Computed values

reaction SiH3N(CH3)2* → N(CH3)2* + SiH3* on Si-terminated IrSi(011) (axes b < a < c) precovered with 3.8 N(CH3)2 per nm², slab area 1.57 × 10⁻¹⁴ cm² per cell by rev-vdW-DF2 (remark: this method missed its lab check on clean surfaces' barriers; the layer rearranges into a higher form than its reference, and a lower one may exist; any barrier to entering the layer is left out; only an estimate, as no saddle converged) -> energy of the transition state relative to the gas-phase reactant -0.23 eV
gas-phase dissociative ionization e⁻ + PCl2(OSiMe3) → PCl(OSiMe3)⁺ + Cl + 2 e⁻ by CCSD(T)//ωB97X-D3(BJ) (remark: not checked against measurements) -> thermochemical threshold energy at 0 K 10.59 eV